Simulation summary

a-InGaZnO4 cooled at a rate of 3 × 10¹² K/s, O atom (bonded to 1 In, 1 Ga and 2 Zn; 2.96 Å from the defect) at an O vacancy holding two H (charge 0; as two H on metals; the missing O was bonded to 2 In, 1 Ga and 1 Zn; nearest metals Ga at 1.7 Å, Zn at 2.0 Å, In at 2.2 Å, In at 2.6 Å and Zn at 3.3 Å) by r2SCAN meta-GGA (remark: such values missed their lab check; a learned potential made the glass) → ¹⁷O NMR quadrupolar coupling parameter C_Q -3.87 MHz, EFG tensor asymmetry 0.44